LDA gives GeSb2Te4 (R3m) (remark: doubtful: it includes the strain energy of another functional's geometry) a formation energy from the elements of -0.08 eV atom⁻¹. Experiment gives GeSb2Te4 (layered tetradymite-like, R-3m) a formation enthalpy of -0.1172 eV/atom (298 K, silver-saturated, extrapolated from 455-505 K, EMF of galvanic cells). WC predicts that FeSb2 (Pnnm) (remark: doubtful: it includes the strain energy of another functional's geometry) has a formation energy from the elements of -0.10 eV atom⁻¹. In experiments on it, the formation enthalpy is -15.1 kJ/mol (298 K). SevenNet-0 (machine-learned potential) predicts that a sheet of Ga8Te3SeS4 has a formation energy from the elements of -0.50 eV atom⁻¹. r2SCAN gives Ti2Ni2SnSi (Pmn2_1) (remark: doubtful: it includes the strain energy of another functional's geometry) a formation energy from the elements of -0.58 eV atom⁻¹. PET-MAD-S 1.6 (machine-learned potential) predicts that TiNbSi4 (F222) has a formation energy from the elements of -0.54 eV atom⁻¹. PBE+rVV10L predicts that Ta2NbC3 (Immm) (remark: doubtful: it includes the strain energy of another functional's geometry) has a formation energy from the elements of -0.65 eV atom⁻¹. PET-OMAD-S+D3(BJ) (machine-learned potential) predicts that Ga4TeSe3 (P2/m) has a formation energy from the elements of -0.44 eV atom⁻¹. MACE-MPA-0 (machine-learned potential) gives CoAg (R-3m) a formation energy from the elements of 0.44 eV atom⁻¹. PBE+D4 gives HgZn2S2Se (Imm2) (remark: doubtful: it includes the strain energy of another functional's geometry) a formation energy from the elements of -0.63 eV atom⁻¹. PBE+D3(BJ) gives a sheet of In3Ga3Se4Te2 (Cm) (1 layer) a formation energy from the elements of -0.37 eV atom⁻¹. RPBE predicts that SnWO5 (Pmc2_1) has a formation energy from the elements of -1.61 eV atom⁻¹. MACE-MPA-0 (machine-learned potential) gives a freestanding sheet of Ni2SbTe2 (P6_3/mmc) (layer number N = 1) (remark: doubtful: it includes the strain energy of another functional's geometry) a formation energy from the elements of -0.25 eV atom⁻¹. PBE predicts that Ir3Co3Al2 (P-6m2) (remark: doubtful: it includes the strain energy of another functional's geometry) has a formation energy from the elements of -0.24 eV atom⁻¹. PBE predicts that Ti2NbN3 (I4/mmm) has a formation energy from the elements of -1.46 eV atom⁻¹. PBEsol predicts that MnCoB4 (Pmm2) has a formation energy from the elements of -0.31 eV atom⁻¹. vdW-DF gives ZrO2 (P4_2/nmc) a formation energy from the elements of -3.62 eV atom⁻¹. As measured, ZrO2 (α, P21/c) has a formation enthalpy of -1097.5 kJ/mol (298 K). PBEsol predicts that Be3P2 (Ia-3) has a formation energy from the elements of -0.25 eV atom⁻¹. PW91 predicts that SiS2 (Pa-3) (remark: doubtful: it includes the strain energy of another functional's geometry) has a formation energy from the elements of -0.12 eV atom⁻¹. Measurements on SiS2 (Ibam) find a formation enthalpy of -250.6 kJ/mol, or -0.8658 eV/atom (298 K). LDA gives Hg4SeS3 (Pmm2) (remark: doubtful: it includes the strain energy of another functional's geometry) a formation energy from the elements of -0.26 eV atom⁻¹. PBE gives polar corundum GaFeO3 (remark: not the ground state; doubtful: it includes the strain energy of another functional's geometry) a formation energy from the elements of -1.56 eV atom⁻¹. PBEsol predicts that a freestanding sheet of NbWTe3Se has a formation energy from the elements of -0.33 eV atom⁻¹. AM05 gives Ca2CdGe (Fmmm) (remark: doubtful: it includes the strain energy of another functional's geometry) a formation energy from the elements of -0.46 eV atom⁻¹. PBE predicts that TaAs2 (C2/m) (remark: doubtful: it includes the strain energy of another functional's geometry) has a formation energy from the elements of -0.47 eV atom⁻¹. PET-OMAD-S (machine-learned potential) gives ZrTiSe4 (P2/m) (remark: doubtful: it includes the strain energy of another functional's geometry) a formation energy from the elements of -1.23 eV atom⁻¹. SevenNet-l3i5 (machine-learned potential) gives NbVC (P3m1) a formation energy from the elements of -0.41 eV atom⁻¹. r2SCAN predicts that AgCuIn4 (I422) (remark: doubtful: it includes the strain energy of another functional's geometry) has a formation energy from the elements of 0.00 eV atom⁻¹. PET-MAD-S 1.6 (machine-learned potential) gives TaSnSe2S2 (Pm) (remark: doubtful: it includes the strain energy of another functional's geometry) a formation energy from the elements of -0.73 eV atom⁻¹. rev-vdW-DF2 gives Ti2PdZn (P4/mmm) (remark: doubtful: it includes the strain energy of another functional's geometry) a formation energy from the elements of -0.34 eV atom⁻¹. PBEsol gives Li4H3O3Cl (P2_1/m) a formation energy from the elements of -1.70 eV atom⁻¹. r2SCAN+D3(BJ)-ATM predicts that Cs4SnGeCl12 (R-3m) has a formation energy from the elements of -1.79 eV atom⁻¹. PBE predicts that CoNi2Si6 (I4/mmm) has a formation energy from the elements of -0.41 eV atom⁻¹. LDA predicts that a freestanding sheet of Sb4TeS5 has a formation energy from the elements of -0.20 eV atom⁻¹.